Calculated properties

## AgCNO (P-1, #2)
SOGGA results
remark: doubtful: it includes the strain energy of another functional's geometry
energy difference ΔE with respect to the Cmcm ordered configuration: -8.648 meV per atom